First-principles data

DFT-r2SCAN gives rhombohedral AlNp6O12 (space group #148) a calculated VBM–CBM gap of 0.0 eV. DD-r²SCANH with spin-orbit coupling predicts that triclinic Li12Cu10Te11 (space group #1) has a calculated VBM–CBM gap of 2.0 eV. PBE0 predicts that orthorhombic CaAlBO4 (space group #62) has a calculated VBM–CBM gap of 7.6 eV. DFT-HSE06 predicts that tetragonal Cu2AlBS4 (space group #82) has a calculated VBM–CBM gap of 3.0 eV. HSE06+D3 predicts that tetragonal GeSi7 (space group #121) has a calculated VBM–CBM gap of 1.0 eV. DFT-r2SCAN predicts that trigonal La3CrRu9Rh2As36 (space group #147) has a calculated VBM–CBM gap of 0.0 eV. DFT-HSE06 predicts that orthorhombic Zn3BeO4 (space group #31) has a calculated VBM–CBM gap of 3.5 eV. DFT-HSE06 gives rhombohedral LaV15F48 (space group #148) a calculated VBM–CBM gap of 3.0 eV.